DFT results

We ran ωB97M-V//r2SCAN+rVV10 with a CCSD(T) cluster correction on the etch step (*O)2SiF2 + HF(g) + H2O(g) → (*O)SiF3 + *OH + H2O(g) (HF breaking the Si-O back bond, with H2O as the proton's relay; once the site has reacted with 1 HF) on α-cristobalite SiO2(101) with 4.9 ≡Si-OH per nm² (one OH per surface Si bearing it) (surface unit cell of 1.63 nm²) (remark: not checked against measurements) and found that its E_ads of both molecules together before reaction (negative if bound) is -1.09 eV, its overall reaction energy, separated reactants to separated products is -0.30 eV, its energy of the adsorbed products relative to the separated reactants, before desorption is -0.89 eV and its desorption energy of the product molecule is 0.59 eV.